DFT results

Within GGA-PBEsol, NbWTiC₃ in Amm2 is found to have a DOS within ~0.2 eV of EF of 0.661 states/eV per atom, a G_Hill of 101.1 GPa, an E_Hill of 271.9 GPa, a Drude plasma energy ħω_p averaged over directions of 3.720 eV, a product of resistivity and electron mean free path, averaged over directions of 11.20 10⁻¹⁶ Ω m² and a Hill-averaged Poisson ratio of 0.345.
Within PBEsol+DMFT, Be₅Ti in P6/mmm (fixed Be₅Zr cell) is found to have a largest local d moment surviving at long times in the paramagnet of 0.263 Bohr magnetons, a largest instantaneous d-shell moment m_inst of 1.767 Bohr magnetons and a quasiparticle mass enhancement factor m*/mb of 1.240.